Calculated properties

## crystalline InGaZnO4 (R3m) containing 4.9×10²⁰ cm⁻³ of substitutional Si on 4% of the Zn positions, Ga and Zn ordered into separate layers, periodic C1h impurity centers in the neutral charge state, lattice vectors from r2SCAN before doping, SOC off
DFT-r2SCAN results
remark: the same calculation in HSE06 missed its lab check
c-axis optical effective mass of the undoped host at the same electron density in the rigid-band approximation: 0.424 mₑ
conductivity effective mass perpendicular to c (pristine host, rigid-band model, same electron density): 0.411 mₑ

## zinc-blende GaSb (space group F-43m), interstitial Au
r2SCAN+rVV10 with HSE06 band edges results
remark: an unsure finite-size correction; a lower state may be missing; spin-orbit coupling matters here, and is left out; less sure for a partly filled d or f shell
charge-state transition level (0/+) referenced to the VBM: 0.80 eV
donor ionization energy (0/+): 0.08 eV

## beta-gallium oxide, S_O–N_O complex, most stable configuration of each charge state
DFT-HSE06 results
remark: its two charges lie on unlike sites or axes; not checked against measurements
thermodynamic transition level ε(+3/+1) relative to the valence band maximum at a hydrostatic volumetric strain of -1.5%: 1.254 eV
thermodynamic transition level ε(+3/+1) relative to the valence band maximum at a hydrostatic volumetric strain of +1.5%: 1.297 eV
defect level E(+3/+1) − Ev, (001) biaxial strain of -2%: 1.492 eV
defect level E(+3/+1) − Ev, (001) biaxial strain of +2%: 0.942 eV
defect level E(+3/+1) − Ev, uniaxially stressed along [100] to -1% strain: 1.340 eV
defect level E(+3/+1) − Ev, uniaxially stressed along [100] to +1% strain: 1.206 eV

## protolytic ligand substitution of Zn(C2H5)2(g) with (CH3)3CNH2(g) that produces Zn((CH3)3CNH)(C2H5)(g) and releases C2H6(g)
ωB97X-D3(BJ) results
new Zn–N bond length in the first product: 1.82 Å
first-product Mayer bond order for the newly created Zn–N bond: 0.99
q_Zn (Hirshfeld, product 1): 0.48 e
interatomic distance R(H-C) of the newly created bond in the second product: 1.10 Å
MBO of the newly formed H–C bond in product 2: 0.98

## (101) surface of α-cristobalite SiO2 with 4.9 Q³ silanols per nm², reaction Zn-O-H* + AlMe3 → Zn-O-AlMe2* + CH4 (next cycle's ligand exchange; following O-H* + ZnMe2 → O-ZnMe* + CH4 and then O-ZnMe* + H2O → O-Zn(OH)* + CH4; the grafted Zn is bonded to one O and one OH of the surface), 1.63 nm² supercell
HSE06-D3(BJ)//r2SCAN+rVV10 results
calculated electronic gap of the thin slab model with its surface states prior to the reaction step: 6.74 eV
highest occupied level of the slab relative to the vacuum level before the reaction: -8.38 eV
E_LUMO − E_vac of the slab before reaction: -1.64 eV
calculated thin-slab band gap including surface states at the transition state: 5.56 eV
calculated electronic gap of the thin slab model with its surface states following the reaction and release of any volatile product: 5.42 eV
E_HOMO − E_vac of the slab after the reaction step with any gaseous product removed: -7.08 eV

## Ni2Al3 (space group P-3m1), P migration by the interstitial mechanism, at rest P takes a site of Al and pushes that atom out
PBEsol on rescaled r2SCAN geometries results
remark: not checked against measurements
Em (3D diffusion, without ZPE): 2.69 eV
activation energy for three-dimensional migration including r2SCAN zero-point energy: 2.67 eV

## MFM capacitor of tetragonal (P4mm) PbZr0.5Ti0.5O3 (001) with its Co-terminated CoAl(001) top and bottom electrodes shorted, 16 cation planes thick, ending in (Zr,Ti)O2 below and PbO above, ordered alloy, CsCl-type CoAl strained to fit the film, abrupt single-domain model, at the bottom electrode
LDA on r2SCAN+rVV10 geometries results
remark: the same calculation in r2SCAN+rVV10 missed its lab check; sensitive to spin; a band edge may be pinned at the Fermi level; a band edge is near the Fermi level in r2SCAN+rVV10, so carriers may spill into the film; includes any change in the interface's bonding
n-type Schottky barrier for P away from the electrode relative to P toward it: 1.09 eV

## HfO2(-111) (monoclinic, hydroxylated, 2.3 terminal OH nm⁻² + 2.3 bridging OH nm⁻²), N atom (in C2CoNO3; bonded to O and Co) of the adsorbed product of the step Co(CO)3(NO) → Co(CO)2(NO)* + CO, coverage = 0.76/nm2
r2SCAN on r2SCAN+rVV10 geometries results
remark: the product may have lower forms; less sure, as electrons probably drifted into a level that the hole pulls down
Bader charge of N with the core hole (hole charge included): -0.33 e
extra electrons in the adsorbate's Bader volumes with the core hole relative to the ground state (overestimate of charge transfer): 0.27

## H loss from SiH2Cl2* to give SiHCl2* and H* on the Si-terminated (10-12) facet of TaSi2 already carrying 15.7 F adatoms per nm², surface cell area 1.53 nm²
harmonic transition-state theory on r2SCAN+rVV10//rev-vdW-DF2 results
remark: the same calculation in rev-vdW-DF2 missed its lab check on clean surfaces' barriers; the layer has a lower arrangement that the search missed; the surface itself rearranges; counts from the reactant's rearranged layer; the search may have missed a lower arrangement of the layer; may include a further rebuilding of the surface
log₁₀ of the reaction probability per gas-surface collision at 300 °C, without blocking by the layer: -16.4

## mono-H-terminated Ge(100)-(2×1) (one H bonded to each dimer atom) following adsorption of 0.8 HCl per nm², reaction HCl(g) → HCl(surface, split or whole), 1.28 nm² surface cell
rev-vdW-DF2//r2SCAN+rVV10 results
remark: r2SCAN+rVV10 missed its lab check on metals; a rebuilt layer, which a real surface needn't reach
average reaction energy from zero to this coverage: -0.60 eV

## non-crystalline In-Ga oxide of metal composition In:Ga = 1:1, Ga atom (bonded to 4 O; 3.98 Å from the defect) at an O vacancy (charge +2; the missing O was bonded to 1 In and 2 Ga; nearest metals Ga at 2.2 Å, Ga at 2.3 Å, In at 2.5 Å, Ga at 2.8 Å and Ga at 3.6 Å)
HSE06 on r2SCAN geometries results
remark: such values missed their lab check; a learned potential made the glass
C_Q (e²qQ/h) of ⁷¹Ga: 8.6 MHz

## C dangling bond (backed by three Si) with added H near the interface of nitrided SiO2 on 4H-SiC(11-20), 4H-SiC side, 0.8 Å from interface no. 1
DFT-HSE06 results
remark: one site in one model; a lower structure may be missing; this method missed its lab check
energy to release H into an interstitial site 6.8 Å into 4H-SiC, Fermi level at the 4H-SiC valence-band maximum: 2.85 eV
binding energy of H (positive for bound) referenced to the H interstitial 6.8 Å deep in 4H-SiC, EF at midgap of 4H-SiC: 4.42 eV
binding energy (bound if positive) versus interstitial H at a depth of 6.8 Å in 4H-SiC, Fermi energy at the CBM of 4H-SiC: 1.80 eV

## zinc-blende gallium arsenide (space group #216), Ga_As–As_Ga complex, charge +1, spin 1/2, about Cs symmetry, nucleus: As with 4 Ga at 2.44 to 2.48 Å, 3.98 Å from the atom with the most spin, mean of 2 alike
r2SCAN on HSE06 geometries results
remark: probably depends on the cell's size; sensitive to the k-mesh; the isotropic part lacks core polarization; in a test radical the isotropic part was over 25% off the all-electron value
⁷⁵As isotropic hfcc: 52.2 MHz
b(⁷⁵As) (anisotropic hf term, A∥ = a + 2b): 26.4 MHz

## β-Si3N4(0001) with 6.0 NH2 and 6.0 NH per nm², reaction N-SiH(NH2)(NMe2)* + NH3 → N-SiH(NH2)2* + HNMe2 (co-reactant's ligand exchange; following N-H* + SiH(NMe2)3 → N-SiH(NMe2)2* + HNMe2 and then N-SiH(NMe2)2* + NH3 → N-SiH(NH2)(NMe2)* + HNMe2; the grafted Si is bonded to one NH of the surface), 1.50 nm² cell
transition-state theory on HSE06-D3(BJ)//r2SCAN+rVV10 with a ωB97M-V cluster correction results
remark: r2SCAN+rVV10 missed its lab check on barriers
log_10 k(300 °C) for barrier crossing by the adsorbed reactant (k in s⁻¹): -1.8
log_10 k(400 °C) for barrier crossing by the adsorbed reactant (k in s⁻¹): 0.1

## amorphous Al2O3 on amorphous InGaZnO4, O atom (bonded to 3 Al at 1.75 to 2.01 Å; 3.2 Å from the defect's centre; 3.0 Å into the amorphous Al2O3 from the interface) at an O vacancy with added S (charge +2; 5.6 Å into the amorphous Al2O3 from the interface) in a stack
HSE06 ΔSCF results
remark: atoms' shifts narrowly missed their lab check; one small model of the interface; includes a wider rearrangement of the stack
O 1s core-level shift with respect to the mean binding energy in the interior of a-Al2O3 without the defect: 0.32 eV

## diffusion of the pair of substitutional Mo and a vacancy on Al sites in bulk CsCl-type IrAl
DFT-PBEsol results
remark: not checked against measurements; not relaxed in its magnetic state
E_mig: 3.75 eV

## bare amorphous InGaZnO4, one impact of a neutral 5 eV H atom, incident along the normal, aimed at a point 0.1 Å from the highest In atom, on a line that passes 1.69 Å from O at the top and 0.10 Å from In 1.2 Å below the top, slab at 0 K
r2SCAN molecular dynamics results
remark: one trajectory, not a mean; a learned potential made the glass
maximum depth d_max of H below the topmost host atom (negative above it): 0.01 Å
distance of closest approach between the projectile and any Ga atom: 3.13 Å
distance of closest approach between the projectile and any In atom: 1.18 Å
distance of closest approach between the projectile and any O atom: 1.70 Å
max. recoil KE of any O slab atom: 0.11 eV
max. recoil KE of any In slab atom: 0.17 eV

## amorphous mixed oxide of indium, gallium and zinc in the atomic proportions 2:1:2, O atom (of a hydroxyl; neighbours Zn at 1.96 Å (which has 4 O), Zn at 1.96 Å (4 O), Zn at 2.19 Å (5 O); H at 0.978 Å; 0.98 Å from the defect) at interstitial H (charge +1; as a hydroxyl; nearest metals Zn at 2.4 Å, Zn at 2.5 Å, Zn at 2.5 Å, In at 2.6 Å and In at 3.0 Å)
HSE06 on r2SCAN geometries results
remark: such values missed their lab check; a learned potential made the glass; includes a lasting rearrangement of the glass
¹⁷O QCC (C_Q): -5.93 MHz
quadrupolar asymmetry: 0.56

## non-crystalline Ga-Zn oxide of metal composition Ga:Zn = 1:2, Zn atom (bonded to 4 O; 3.47 Å from the defect) at interstitial H (charge -1; as a hydroxyl; nearest metals Ga at 2.3 Å, Ga at 2.5 Å, Ga at 2.5 Å, Zn at 3.0 Å and Zn at 3.5 Å)
LAK on r2SCAN geometries results
remark: such values missed their lab check; a learned potential made the glass; metals trap two of the electrons, and in HSE06 such forms are almost never as stable as charge +1
⁶⁷Zn C_Q: 35.6 MHz

## fluorinated wurtzite ZnO(10-10) (11.9 F nm⁻²), etch step *ZnF + *O + HF(g) + HF(g) → *ZnF-F + *O-H + HF(g), where F is shared with Zn and Zn (HF splitting its H-F bond over ZnF and O, with a second HF as the proton's relay), initial Zn coordination: O at 1.88, O at 1.93, O at 1.99, F at 2.05 Å, lateral cell area 1.34 nm²
r2SCAN+rVV10 results
remark: the saddle covers only a later part of the step; the saddle may be that of another motion; the surface is metastable, as it has a lower form; charges from the smooth valence density
Bader charge on the reacting Zn in the TS: 1.31 e
Bader charge on the reacting O in the TS: -1.30 e

## TiSi2 (space group Fddd), free-standing 1.24 nm thick (010) film, with a the shortest axis and c the longest, 18 atomic layers, both faces Si-terminated and cut 0.72 Å above the next Ti layer, with 4.9 Cl atoms/nm² adsorbed in an ordered layer on the top face, 300 K, current along [10-1]
PBEsol on rescaled r2SCAN geometries results
remark: not checked against measurements
width-normalized ballistic conductance at ΔEF = -0.2 eV: 6.41 G₀/nm
width-normalized ballistic conductance at ΔEF = -0.1 eV: 5.90 G₀/nm
width-normalized ballistic conductance at ΔEF = +0.1 eV: 5.24 G₀/nm
width-normalized ballistic conductance at ΔEF = +0.2 eV: 5.12 G₀/nm

## unsupported (-111) nanosheet comprising 6 cationic layers of m-HfO2 (P21/c), 2 H2O per side, doping 2 Gd_Hf and 1 V_O per 44 Å² cell, dopants far from both faces in the middle layers
PBEsol on r2SCAN+rVV10 geometries results
remark: not checked against measurements; sensitive to the arrangement of H
vacuum-level step change abs(ΔE_vac(doped) − ΔE_vac(undoped)): 0.50 eV

## SiH3CH3 adsorbed on Co/Si-terminated CoSi(100) precovered with 8.5 Cl per nm², 1.17 nm² cell
rev-vdW-DF2 results
remark: this method missed its lab check on clean surfaces; the surface itself rearranges
E_ads (negative if bound): -0.27 eV

## reaction Ir(C2H4)2(Cp)* → Ir(C2H4)(Cp)* + C2H4* on Ir(211) precovered with 7.7 NH per nm², surface cell area 1.82 nm²
RPBE//rev-vdW-DF2 results
remark: an adsorbate's ring lies on the surface, and has nearly left its metal; the barrier may be too high, as the path starts above the reactants' lowest state; DFT didn't follow the whole path; the reactant is unbound in this method, so this means little
reaction barrier measured from the adsorbed reactant: 0.04 eV